{"compound": "Σ41 (443)[1-10] symmetric tilt grain boundary in CsCl-type NiAl", "method": "RPBE", "remark": "not checked against measurements", "excess energy of the grain boundary per unit area [J/m^2]": 0.797}
{"compound": "MoSi2", "space_group": "I4/mmm", "system": "Ag_Mo defect", "method": "RPBE + defect scattering theory", "remark": "not checked against measurements; only the initial slope, as a whole at.% may add far less", "Δρ0,avg/c in the dilute limit [μΩ cm per at.%]": 130}
{"compound": "amorphous form of InGaZnO4", "system": "O atom (bonded to 4 Zn; 3.71 Å from the defect) at interstitial H (charge -1; as a hydroxyl; nearest metals Zn at 2.3 Å, Zn at 2.5 Å, Ga at 2.6 Å, Zn at 2.6 Å and Ga at 2.7 Å)", "method": "r²SCAN", "remark": "such values missed their lab check; a learned potential made the glass; metals trap two of the electrons, and in HSE06 such forms are almost never as stable as charge +1", "C_Q (e²qQ/h) of ¹⁷O [MHz]": -1.89, "quadrupole asymmetry parameter η": 0.88}
{"compound": "gas-phase reaction Hf(CH3O)3Cp + Si(NH2)4 → Hf(NHSi(NH2)3)(CH3O)3 + CpH", "system": "second reactant: a molecular model of an amino group; surface modeled: silicon nitride", "method": "PBE0-D3(BJ)//ωB97X-D3(BJ)", "remark": "not checked against measurements; the new group bends back onto the metal, which a surface may not allow", "ΔH of reaction at 298 K [kJ/mol]": 31.0}
{"compound": "free-standing (011) slab of polar orthorhombic (Pca21) Hf0.5Zr0.5O2 with 6 cation layers", "system": "spontaneous polarization along c, Hf/Zr/Hf/Zr plane sequence, 3 H2O/37 Å² adsorbed on each face, 1 H⁺/37 Å² shifted from the + face to the − face", "method": "r²SCAN on r²SCAN+rVV10 geometries", "remark": "not checked against measurements; some molecules are loosely bound and turn easily; sensitive to the arrangement of H", "electron potential energy in vacuum outside the positive polar surface minus that outside the negative one [eV]": -0.30}
{"compound": "planar-constrained hexagonal h-GaN with 4.17% of the cations replaced by B", "system": "Ga46B2N48 SQS supercell, one configuration, coherent with wurtzite (0001) at +3% biaxial strain", "method": "PBEsol", "remark": "not checked against measurements", "total energy difference with respect to the wurtzite-phase film [meV per formula unit]": 402.8}
{"compound": "non-crystalline In–Ga–Zn oxide with [In]:[Ga]:[Zn] = 3:2:1", "system": "In atom (bonded to 5 O and 1 H; to 6 O without the defect; 1.95 Å from the defect) at interstitial H (charge -1; as H on metal; nearest metals Ga at 1.8 Å, In at 2.0 Å, Zn at 2.4 Å, In at 2.5 Å and Ga at 2.8 Å)", "method": "r²SCAN", "remark": "not checked against measurements; a learned potential made the glass; usually not the lowest form at this charge; includes a lasting rearrangement of the glass; without the cell's charged background, about 0.2 eV higher per unit of positive charge; with the core hole its sign may differ", "In 1s XPS binding energy shift (initial-state approximation) referenced to the mean of all In sites in the defect-free film [eV]": 0.09, "In 1s binding energy shift in the initial-state approximation, relative to the same atom without the defect [eV]": 0.22}
{"compound": "aqueous [Cu(C3H10N2)(H2O)3]²⁺", "system": "square pyramidal, doublet, ligand bound by 2 amine N; ligand, in any protonation state: 1,3-diaminopropane", "method": "ωB97M-V/SMD//B3LYP-D4 with no outer waters", "remark": "a structure keeps a stray imaginary mode", "Cu-N(amine) bond order (Wiberg)": 0.29, "minimum Cu–water Wiberg bond order": 0.07, "WBI_max(Cu–OH₂)": 0.15}
{"compound": "cleavage of the Si–N bond of the silicon nitride cluster model Si(NH2)3-N(SiH3)2 by HCl in aqueous solution", "system": "3 additional explicit water molecules, 1 M preassociated etchant, direct pathway without adduct formation", "method": "PBE0-D3(BJ)/SMD//B3LYP-D4", "remark": "this method missed its lab check; probably overstates the barrier, as another protonated group would leave first; ωB97M-V's Si-N barriers are far below those from measured etch rates", "effective activation Gibbs energy at 25 °C (maximum rise above the lowest preceding minimum, reactants and off-path minima included) [kJ/mol]": 162.6, "log₁₀(k_TST/s⁻¹) per bond (25 °C, [preassociated etchant] = 1 M)": -15.7}
{"compound": "Hf(OMe)4 adsorbed on diamond(100)-(2×1), with one H on each dimer atom", "system": "not dissociated, surface concentration 0.99E14 cm-2", "method": "rev-vdW-DF2//r²SCAN+rVV10", "remark": "not checked against measurements; counts from the monomer, though the vapour can be largely dimers", "adsorption energy E_ads (negative = exothermic) [eV]": -0.45}
{"compound": "fourth transition state in the aqueous cleavage of the Si-N bond of Si(NH2)3-NHSiH3 (a cluster model of silicon nitride) by two HF", "system": "3 further explicit waters, etchant at 1 mol/L, its parts already together, associative path; at this point: H transfer", "method": "ωB97M-V/SMD//B3LYP-D4", "Wiberg bond index of the Si–N bond to the leaving group": 0.51, "IAO charge on the central Si atom [e]": 1.81, "IAO charge on the leaving N [e]": -1.02}
{"compound": "tetragonal-phase ZrO2 (P42/nmc) with substitutional nitrogen on 3.12% of the anion sublattice and 1.56% of oxygen sites left empty as compensating vacancies", "system": "in-plane lattice fixed to that of the (001)-oriented polar phase under 0% biaxial strain, own lowest-energy orientation, Zr32O61N2 supercell", "method": "r²SCAN", "remark": "not checked against measurements", "shortest edge length of the pseudo-cubic unit cell [Å]": 5.075, "intermediate pseudocubic lattice parameter [Å]": 5.094, "length of the longest pseudocubic cell edge [Å]": 5.281}
{"compound": "bare Co(0001) slab", "system": "Cl atom (bonded to 3 Co of the surface; one of 2 alike) of the adsorbed product of the step MoO2Cl* → MoO2* + Cl* (earlier: MoO2Cl2 dissociates at its bond to Cl), 1.19 nm⁻² coverage", "method": "r²SCAN ΔSCF on r²SCAN+rVV10 geometries", "remark": "its lab check passed, but had no case like this; the product may have lower forms", "Cl 2p3/2 BE (vs. EF, one-point calibration to experiment) [eV]": 198.60}
{"compound": "TiCl4 over W(110) half covered by a (2×1) O adlayer in threefold hollows", "system": "coverage 0.88 per nm², reacted: split into TiCl3 (on O and W) and Cl (on W), 1 Ti-Cl bond opened", "method": "vdW-DF2", "remark": "not checked against measurements; other products may be lower", "reactive chemisorption energy, gas-phase reference (negative = exothermic) [eV]": -1.10}
{"compound": "non-crystalline In–Ga–Zn oxide with [In]:[Ga]:[Zn] = 1:2:1", "system": "O atom (neighbours Ga at 1.89 Å (which has 4 O), Ga at 1.92 Å (3 O), Ga at 1.98 Å (5 O); 2.08 Å from the defect) at an O vacancy holding one H (charge -1; as H on metal; the missing O was bonded to 3 Ga; nearest metals Ga at 1.4 Å, Zn at 2.0 Å, Ga at 2.3 Å, Zn at 3.0 Å and Ga at 3.2 Å)", "method": "r²SCAN ΔSCF", "remark": "not checked against measurements; a learned potential made the glass; metals trap two of the electrons, and in HSE06 such forms are almost never as stable as charge +1; without the cell's charged background, about 0.2 eV higher per unit of positive charge", "core-electron binding energy shift ΔCEBE of O 1s from the O mean in the defect-free film [eV]": 0.31}
{"compound": "Al-doped (11-24)[1-100] symmetric tilt grain boundary in hcp Ru", "system": "on Ru sites, solute coverage 3.1 atoms/nm²", "method": "r²SCAN", "minimum Al-Ru distance [Å]": 2.36, "Bader charge on the aluminum solute [e]": 2.00, "change in grain boundary normal expansion with respect to the clean boundary [Å]": -0.01}
{"compound": "non-crystalline HfO2 with 6.7 surface OH groups per square nanometer", "system": "reaction O-H* + PH2(tBu) → O-PH(tBu)* + H2 (PH2(tBu) = (tert-butyl)phosphine), 1.19 nm² periodic slab, gas held at 10 Pa", "method": "transition-state theory on optB88-vdW//r²SCAN+rVV10", "remark": "r2SCAN+rVV10 missed its lab check on sticking probabilities; one patch of a glass that a learned potential made; other bonds change too; with estimated vibrations", "log10(r_net / s⁻¹) per site at 150 °C, competing reactions neglected": -15.1, "log10(r_net / s⁻¹) per site at 250 °C, competing reactions neglected": -12.4, "log10(r_net / s⁻¹) per site at 350 °C, competing reactions neglected": -10.6, "log10(r_net / s⁻¹) per site at 450 °C, competing reactions neglected": -9.3}
{"compound": "reaction Co(NO)* → Co* + NO* on Si-terminated CoSi2(111) precovered with 2.7 Co per nm²", "system": "surface cell area 1.12 nm²", "method": "harmonic transition-state theory on rev-vdW-DF2", "remark": "this method missed its lab check on clean surfaces' barriers; the program warned about an electronic state", "log10 of the forward rate constant in s⁻¹ at 200 °C": -2.4, "log10 of the forward rate constant in s⁻¹ at 300 °C": 0.3, "log10 of the forward rate constant in s⁻¹ at 400 °C": 2.2, "300 °C reverse rate constant per site at unit coverages, log10(k/s⁻¹)": -0.4}
{"compound": "isolated neutral V–Ag atom pair", "system": "lowest-energy electronic solution found", "method": "scalar-relativistic r²SCAN", "relative energy E_rel of the second-lowest vs. the lowest electronic configuration found at 0.25 Å [eV]": 0.48, "relative energy E_rel of the second-lowest vs. the lowest electronic configuration found at 0.35 Å [eV]": 0.41, "relative energy E_rel of the second-lowest vs. the lowest electronic configuration found at 0.4 Å [eV]": 0.35, "relative energy E_rel of the second-lowest vs. the lowest electronic configuration found at 0.45 Å [eV]": 0.10, "relative energy E_rel of the second-lowest vs. the lowest electronic configuration found at 0.5 Å [eV]": 0.29, "relative energy E_rel of the second-lowest vs. the lowest electronic configuration found at 0.6 Å [eV]": 0.01}
{"compound": "Mg-substituted m-phase HfO2 (P21/c) with a Mg cation fraction of 6.25% and a compensating O-vacancy fraction of 3.12%", "system": "Hf30Mg2O62 SQS supercell, one configuration, matched to the polar phase's (001) plane at 0% biaxial strain, own lowest-energy orientation", "method": "r²SCAN+rVV10", "mean Born effective charge on Mg atoms [e]": 2.24, "mean Born effective charge on Hf atoms [e]": 5.06, "mean Born effective charge on O atoms [e]": -2.52}
{"compound": "V_O–2H complex near the a-SiO2/a-InGaZnO4 interface in model 2", "system": "z = 5.7 Å into amorphous SiO2, with z = 0 at interface 2", "method": "HSE06", "remark": "one site in one model; not checked against measurements", "EB (bound if positive) relative to 2 separate interstitial H atoms at 5.0 Å in a-SiO2, for EF = E_CBM(a-InGaZnO4) [eV]": 2.77}
{"compound": "aqueous-phase [Al(C3H2O4)(OH)(H2O)3]", "system": "octahedral, singlet, ligand bound by 2 carboxyl O; ligand, in any protonation state: malonate", "method": "B3LYP-D4/C-PCM with no outer waters", "highest vibrational wavenumber in the harmonic approximation [cm-1]": 3852}
{"compound": "3-atom tungsten cluster on the (111) surface of silver", "system": "lowest-energy structure lying parallel to the surface", "method": "r²SCAN+rVV10", "shortest W-W distance in the cluster [Å]": 2.32, "shortest distance to a surface Ag atom [Å]": 2.78, "net Bader charge of the cluster [e]": 0.68, "net spin magnetization of the cluster by Hirshfeld partitioning [μ_B]": 0.0, "E_adh (vs. isolated cluster at its as-adsorbed geometry, positive if bound) [eV]": 6.17}
{"compound": "gaseous SeH(OMe)", "method": "PBE0-D3(BJ)", "d(Se-H), centre to ligand [Å]": 1.477, "d(Se-O), centre to ligand [Å]": 1.793, "intrinsic atomic orbital charge on the central Se [e]": 0.27, "Bader charge of the central Se atom [e]": 0.59}